DFT results

Calculations on the reaction Rh(acac)3 → Rh(acac)2* + acac* (Rh(acac)3 = tris(acetylacetonato)rhodium) on clean copper (111) surface (1.48 nm² surface unit cell) with RPBE//r2SCAN+rVV10 (remark: r2SCAN+rVV10 missed its lab check on barriers) yield a transition-state energy relative to the separated reactants of 3.52 eV.

Calculations on the reaction Ru(tmm)(CO)3 → Ru(tmm)(CO)2* + CO (Ru(tmm)(CO)3 = tricarbonyl(trimethylenemethane)ruthenium) at a full inhibitor layer of butanethiol (bound by BuSH + OH* → C4H9S* + H2O; 4.1 per nm²) on amorphous MoO₃, OH coverage 4.1 nm⁻² (native MoOx model) (1.46 nm² surface unit cell) with optB88-vdW//r2SCAN+rVV10 (remark: not checked against measurements; an unconfirmed saddle; one patch of a glass that a learned potential made) yield a transition-state energy relative to the separated reactants of 1.69 eV, an energy barrier with respect to the adsorbed state of 2.68 eV and a ΔETS, inhibited minus uninhibited surface, each at its best site of 1.21 eV.

With HSE06-D3(BJ)//r2SCAN+rVV10, we obtain for the reaction Hf(NEtMe)4 → HfC12H32N4(H)* (in which the surface's O-H bond parts, with what it took from the surface in brackets; Hf(NEtMe)4 = tetrakis(ethylmethylamido)hafnium) at a full inhibitor layer of ethanol (bound by EtOH + OH* → C2H5O* + H2O; 5.9 per nm²), less one molecule per cell, on amorphous HfO2 with 6.7 OH per nm² (1.19 nm² cell) (remark: not checked against measurements; an unconfirmed saddle; one patch of a glass that a learned potential made) a transition-state energy relative to the separated reactants of -0.31 eV and a ΔETS, inhibited minus uninhibited surface, each at its best site of 1.44 eV.

Calculations on the reaction N-H* + Hf(NMe2)4 → N-Hf(NMe2)3* + HNMe2 (Hf(NMe2)4 = tetrakis(dimethylamido)hafnium) at a full inhibitor layer of benzoic acid (bound by PhCOOH + NH2* → C7H5O2* + NH3; 4.3 per nm²) on amorphous Si₃N₄, surface groups: 4.3 NH₂/nm² + 4.3 NH/nm² (1.16 nm² surface unit cell) with optB88-vdW//r2SCAN+rVV10 (remark: not checked against measurements; from a constrained structure, not a true saddle; its edge-sharing tetrahedra may be unusually reactive; one patch of a glass that a learned potential made; the slab has a lower form) yield a transition-state energy relative to the separated reactants of 7.39 eV, an energy barrier with respect to the adsorbed state of 8.40 eV and a ΔETS, inhibited minus uninhibited surface, each at its best site of 8.33 eV.

With optB88-vdW//r2SCAN+rVV10, we obtain for the reaction [C4H9S]* + Hf(NMe2)4 → NMe2* + [C4H9S]Hf(NMe2)3 (Hf(NMe2)4 = tetrakis(dimethylamido)hafnium) at a full inhibitor layer of butanethiol (bound by BuSH → C4H9S* + H*; 4.4 per nm²), less one molecule per cell, on clean NiSi(010) (Pnma setting, b the shortest axis) (1.13 nm² surface unit cell) (remark: not checked against measurements; from a constrained structure, not a true saddle; the reference layer relaxed to a lower form; the slab has a lower form) a transition-state energy relative to the separated reactants of 1.32 eV.

Calculations on the reaction Ru(Et-chd)* + H2 → RuH(Et-chd·H)* on amorphous Ta2O5 with 4.7 OH per nm², carrying the product of Ru(PhEt)(Et-chd) → RuC8H12* + C8H10* (and then C8H10 leaves to the gas) (1.27 nm² surface unit cell) with rev-vdW-DF2//r2SCAN+rVV10 (remark: not checked against measurements; a barrierless path may exist; a lower path may exist; one patch of a glass that a learned potential made; the precursor's own reaction is doubtful; the slab has a lower form) yield a transition-state energy relative to the separated reactants of 0.60 eV and a largest local barrier along the path, from an on-path minimum of 0.93 eV.

Calculations on the reaction [C6H5N]H* + InCp → [C6H5N]In* + CpH (InCp = (cyclopentadienyl)indium) at a full inhibitor layer of aniline (bound by aniline → C6H6N* + ½ H2; 4.5 per nm²), less one molecule per cell, on TiN (100), bare (1.78 nm² surface unit cell) with optB88-vdW//r2SCAN+rVV10 (remark: not checked against measurements) yield a transition-state energy relative to the separated reactants of 0.87 eV, a ΔEr for forming the adsorbed products from the non-interacting reactants of 0.03 eV and a ΔE_rxn (separated reactants → separated products) of 0.78 eV.

With r2SCAN+rVV10, we obtain for the reaction [C8H17O3P]H* + MoCl5 → [C8H17O3P]MoCl4* + HCl at a full inhibitor layer of octylphosphonic acid (bound by OctPO3H2 + OH* → PC8H18O3* + H2O; 4.1 per nm²), less one molecule per cell, on a-SiO₂ (4.1 OH/nm²) (1.45 nm² surface unit cell) (remark: not checked against measurements; from a constrained structure, not a true saddle; one patch of a glass that a learned potential made; the products lie above the transition state; the reference layer relaxed to a lower form; the slab has a lower form) a transition-state energy relative to the separated reactants of 0.44 eV.

Calculations on the reaction [C6H6N]* + Ru(EtCp)2 → EtCp* + [C6H6N]Ru(EtCp) (Ru(EtCp)2 = bis(ethylcyclopentadienyl)ruthenium) at a full inhibitor layer of aniline (bound by aniline → C6H6N* + ½ H2; 4.3 per nm²) on bare NiAl(110) (0.92 nm² cell) with rev-vdW-DF2//r2SCAN+rVV10 (remark: not checked against measurements; a structure isn't fully relaxed; a surface atom is drawn up, over an unknown barrier; from a constrained structure, not a true saddle) yield a transition-state energy relative to the separated reactants of 4.59 eV and an energy barrier with respect to the adsorbed state of 5.29 eV.

Calculations on the reaction [C4H9S]* + Ru(EtCp)2 → EtCp* + [C4H9S]Ru(EtCp) (Ru(EtCp)2 = bis(ethylcyclopentadienyl)ruthenium) at a full inhibitor layer of butanethiol (bound by BuSH → C4H9S* + ½ H2; 6.1 per nm²), less one molecule per cell, on bare W(110) (1.48 nm² cell) with rev-vdW-DF2//r2SCAN+rVV10 (remark: not checked against measurements; from a constrained structure, not a true saddle; the reference layer relaxed to a lower form) yield a transition-state energy relative to the separated reactants of 5.73 eV and an energy barrier with respect to the adsorbed state of 6.27 eV.

Calculations on the reaction CCTBA → C12H9Co2O6* + H* (by C-H scission; CCTBA = dicobalt hexacarbonyl tert-butylacetylene) at a full inhibitor layer of (dimethylamino)trimethylsilane (bound by SiMe3(NMe2) → SiC5H14N* + ½ H2; 1.9 per nm²), less one molecule per cell, on clean ruthenium (0001) surface (1.57 nm² surface unit cell) with r2SCAN+rVV10 (remark: not checked against measurements; an unconfirmed saddle) yield a transition-state energy relative to the separated reactants of -7.50 eV, an energy barrier with respect to the adsorbed state of 0.17 eV and a ΔETS, inhibited minus uninhibited surface, each at its best site of -0.47 eV.

With optB88-vdW//r2SCAN+rVV10, we obtain for the reaction O-H* + SiH4 → O-SiH3* + H2 on a-Al₂O₃ (7.2 OH/nm²) (1.11 nm² surface unit cell) (remark: r2SCAN+rVV10 missed its lab check on barriers; a higher saddle may lie on the way; an unconfirmed saddle; one patch of a glass that a learned potential made; other bonds change too; the slab has a lower form) a transition-state energy relative to the separated reactants of 0.39 eV.

With r2SCAN+rVV10, we obtain for the reaction O-H* + Hf(NMe2)4 → O-Hf(NMe2)3* + HNMe2 (Hf(NMe2)4 = tetrakis(dimethylamido)hafnium) at a full inhibitor layer of acetylacetone (enol) (bound by Hacac + OH* → C5H7O2* + H2O; 2.5 per nm²), less one molecule per cell, on model Ru native oxide: disordered RuO₂ overlayer on Ru(0001), 3.8 OH per nm² (1.57 nm² surface unit cell) (remark: not checked against measurements; an unconfirmed saddle; one patch of a glass that a learned potential made; other bonds change too) a transition-state energy relative to the separated reactants of -1.64 eV and a ΔETS, inhibited minus uninhibited surface, each at its best site of 1.69 eV.

Calculations on the reaction MoO2Br* + H2 → MoHO2* + HBr on hydroxylated monoclinic ZrO₂(1̄11) (4.5 bridging OH per nm²) bearing the product of O-H* + MoO₂Br₂ → O-MoO₂Br* + HBr (1.33 nm² surface unit cell) with rev-vdW-DF2//r2SCAN+rVV10 (remark: not checked against measurements; the reference surface relaxed to a lower form) yield a transition-state energy relative to the separated reactants of 1.52 eV, a ΔEr for forming the adsorbed products from the non-interacting reactants of 1.43 eV, a ΔE_rxn (separated reactants → separated products) of 1.64 eV and a desorption energy E_des of the gas-phase product of 0.21 eV.

Calculations on the reaction O-H* + Hf(NMe2)4 → O-Hf(NMe2)3* + HNMe2 (Hf(NMe2)4 = tetrakis(dimethylamido)hafnium) at a full inhibitor layer of aniline (bound by aniline + OH* → C6H6N* + H2O; 3.3 per nm²), less one molecule per cell, on hydroxylated hexagonal La₂O₃(0001) (10.0 OH/nm²) (1.20 nm² surface unit cell) with ωB97M-V//r2SCAN+rVV10 (remark: not checked against measurements; the slab has a lower form; the surface has many forms, and lower ones may exist) yield a transition-state energy relative to the separated reactants of 0.05 eV, an energy barrier with respect to the adsorbed state of 1.10 eV, a ΔETS, inhibited minus uninhibited surface, each at its best site of 1.70 eV, a ΔEr for forming the adsorbed products from the non-interacting reactants of -1.04 eV and a ΔE_rxn (separated reactants → separated products) of -1.12 eV.

With HSE06-D3(BJ)//r2SCAN+rVV10, we obtain for the reaction [C4H9S]* + HfCl4 → Cl* + [C4H9S]HfCl3 at a full inhibitor layer of butanethiol (bound by BuSH + NH2* → C4H9S* + NH3; 3.4 per nm²), less one molecule per cell, on Si(100)-(2×1), with one NH2 and one H on each dimer, and every NH2 on the same side of the row (1.18 nm² cell) (remark: not checked against measurements; an unconfirmed saddle) a transition-state energy relative to the separated reactants of -0.34 eV and an energy barrier with respect to the adsorbed state of 1.34 eV.